Crystal; System; Functional; Remark; ¹⁷O isotropic hfcc [MHz]; Principal ¹⁷O hyperfine coupling constant of smallest magnitude [MHz]; Principal ¹⁷O hyperfine coupling constant of intermediate magnitude [MHz]; Principal ¹⁷O hyperfine coupling constant of largest magnitude [MHz]
amorphous InGaZnO4 with a low mass density of 4.75 g cm⁻³; "O atom (neighbours Ga at 1.85 Å (which has 4 O), In at 2.10 Å (6 O), In at 2.18 Å (3 O); 3.72 Å from the defect) at an O vacancy holding one H (charge 0; as H on metal; the missing O was bonded to 1 In, 1 Ga and 1 Zn; nearest metals In at 2.1 Å, Zn at 2.1 Å, Ga at 3.0 Å, Ga at 3.5 Å and Zn at 3.7 Å)"; HSE06 on r2SCAN geometries; "not checked against measurements; a learned potential made the glass; this form is never the stable one in HSE06"; -72.9; -62.2; -62.7; -93.8